Simulation summary

Formula, expt., Method, Remark, Result
tetragonal ScVO4(100)/tetragonal InGaSb2(100) [zincblende (110)] stack, -, r²SCAN+rVV10 with HSE06 band edges, -, valence offset (film less substrate) -4.02 eV; conduction offset (film less substrate) 0.01 eV
tetragonal SrAu2O4(110)/cubic ZnSe(110) stack, -, r²SCAN+rVV10 with HSE06 band edges, -, valence offset (film less substrate) -0.92 eV; conduction offset (film less substrate) -0.14 eV
P-4m2 InGaSb2(100) [zincblende (110)] on F-43m InAs(110), -, r²SCAN+rVV10 with dielectric-dependent hybrid r²SCAN band edges, not checked against measurements, valence offset (film less substrate) 0.70 eV; conduction offset (film less substrate) 0.46 eV
Pnma LaCrO3(100) on Fddd Ag2SO4(011), -, r²SCAN+rVV10 with HSE06 band edges, -, valence offset (film less substrate) 1.18 eV; conduction offset (film less substrate) 2.42 eV
Cmc21 Zn2PN3(100) on P63/mmc WS2(0001), -, r²SCAN+rVV10 with HSE06 band edges, -, valence offset (film less substrate) -0.12 eV; conduction offset (film less substrate) 2.59 eV
tetragonal InGaSb2(100) [zincblende (110)]/tetragonal CuInTe2(110) stack, -, r²SCAN+rVV10, not checked against measurements, valence offset (film less substrate) 0.17 eV; conduction offset (film less substrate) -0.26 eV
"tetragonal Ga2AsP(112) [zincblende (110)]/tetragonal AlGaAs2(100) [zincblende (110)] stack, fit 4", -, hybrid DFT (HSE06), not checked against measurements, valence offset (film less substrate) 0.04 eV; conduction offset (film less substrate) 0.04 eV
"tetragonal ZnSnAs2(100)/tetragonal AlInAs2(001) [zincblende (100)] stack, fit 3", -, hybrid DFT (HSE06), not checked against measurements, valence offset (film less substrate) 0.33 eV; conduction offset (film less substrate) -0.42 eV
trigonal CaSb2O6(11-20)/rhombohedral B(10-11) stack, -, r²SCAN+rVV10 with HSE06 band edges, -, valence offset (film less substrate) -3.49 eV; conduction offset (film less substrate) -0.73 eV
tetragonal ZnSnSb2(110)/cubic YNiSb(110) stack, -, r²SCAN+rVV10 with HSE06 band edges, -, valence offset (film less substrate) -0.12 eV; conduction offset (film less substrate) -0.16 eV
orthorhombic YAlO3(001)/orthorhombic GeSe(001) stack, -, r²SCAN+rVV10 with HSE06 band edges, -, valence offset (film less substrate) -2.79 eV; conduction offset (film less substrate) 3.24 eV
tetragonal ZnGeAs2(110)/cubic Mg2Ge(110) stack, -, r²SCAN+rVV10 with HSE06 band edges, -, valence offset (film less substrate) -0.24 eV; conduction offset (film less substrate) 0.36 eV
trigonal HfS2(0001)/trigonal Pr2O2Se(0001) stack, -, r²SCAN+rVV10 with HSE06 band edges, 4f levels left out, valence offset (film less substrate) -1.06 eV; conduction offset (film less substrate) -2.22 eV
cubic HoN(100)/rhombohedral ZnSnF6(11-20) stack, -, r²SCAN+rVV10 with HSE06 band edges, 4f levels left out, valence offset (film less substrate) 5.34 eV; conduction offset (film less substrate) -0.16 eV
R3m InSe(0001) on Fd-3m Ge(111), -, r²SCAN+rVV10 with HSE06 band edges, -, valence offset (film less substrate) -0.85 eV; conduction offset (film less substrate) -0.40 eV
trigonal SrZn2As2(0001)/hexagonal MoS2(0001) stack, -, r²SCAN+rVV10 with HSE06 band edges, -, valence offset (film less substrate) 1.06 eV; conduction offset (film less substrate) 0.70 eV
cubic GaP(110)/cubic ZnS(110) stack, the interface of ZnS with GaP: valence band offset 0.83 eV (GaP's edge is the higher), hybrid DFT (HSE06), -, valence offset (film less substrate) 1.12 eV
monoclinic Te2O5(10-1)/trigonal Tm2O2S(0001) stack, -, r²SCAN+rVV10 with HSE06 band edges, 4f levels left out, valence offset (film less substrate) -1.75 eV; conduction offset (film less substrate) -2.54 eV
tetragonal InGaP2(100) [zincblende (110)]/tetragonal BaTiO3(110) stack, -, r²SCAN+rVV10 with HSE06 band edges, -, valence offset (film less substrate) 3.17 eV; conduction offset (film less substrate) 1.67 eV
cubic ZnS(110)/monoclinic Cu2SnS3(010) stack, -, r²SCAN+rVV10 with HSE06 band edges, -, valence offset (film less substrate) -1.51 eV; conduction offset (film less substrate) 1.29 eV
cubic PbSe(100)/cubic MgO(100) stack, -, r²SCAN+rVV10 with HSE06 band edges, -, valence offset (film less substrate) 1.88 eV
tetragonal HgCdTe2(100) [zincblende (110)]/tetragonal ZnSnP2(110) stack, -, r²SCAN+rVV10 with HSE06 band edges, -, valence offset (film less substrate) 0.04 eV; conduction offset (film less substrate) -1.25 eV
Fm-3m YN(100) on I-42d AgAlTe2(110), -, r²SCAN+rVV10 with HSE06 band edges, -, valence offset (film less substrate) -0.33 eV; conduction offset (film less substrate) -1.23 eV
C2/c ZnSiO3(100) on P63mc GaN(10-10), -, r²SCAN+rVV10 with HSE06 band edges, -, valence offset (film less substrate) -1.67 eV; conduction offset (film less substrate) 0.68 eV
tetragonal ZnGeAs2(110)/tetragonal Ga2AsP(100) [zincblende (110)] stack, -, hybrid DFT (HSE06), not checked against measurements, valence offset (film less substrate) 0.27 eV; conduction offset (film less substrate) -0.45 eV
tetragonal CaZnF4(001)/tetragonal TlAlF4(001) stack, -, r²SCAN+rVV10 with HSE06 band edges, -, valence offset (film less substrate) -3.26 eV; conduction offset (film less substrate) -0.70 eV
P63/mmc InGaO3(11-20) on Ia-3 Mg3P2(100), -, r²SCAN+rVV10 with HSE06 band edges, -, valence offset (film less substrate) -2.59 eV; conduction offset (film less substrate) -1.53 eV
P42/nmc HfO2(100) on Cc Cu2SiS3(010), -, r²SCAN+rVV10 with HSE06 band edges, -, valence offset (film less substrate) -3.19 eV; conduction offset (film less substrate) 0.61 eV
rhombohedral GeTe(11-20)/cubic Lu2O3(110) stack, -, r²SCAN+rVV10 with HSE06 band edges, -, valence offset (film less substrate) 3.24 eV; conduction offset (film less substrate) -1.77 eV
hexagonal CuI(11-20)/cubic Sc2O3(100) stack, -, r²SCAN+rVV10 with HSE06 band edges, -, valence offset (film less substrate) 2.14 eV; conduction offset (film less substrate) -0.95 eV
rhombohedral CrCl3(0001)/trigonal CaMg2Sb2(0001) stack, -, r²SCAN+rVV10 with HSE06 band edges, -, valence offset (film less substrate) -3.07 eV; conduction offset (film less substrate) -0.33 eV
Pm-3m LaAlO3(110) on P-3m1 La2O3(0001), -, r²SCAN+rVV10 with HSE06 band edges, -, valence offset (film less substrate) 0.31 eV; conduction offset (film less substrate) -0.09 eV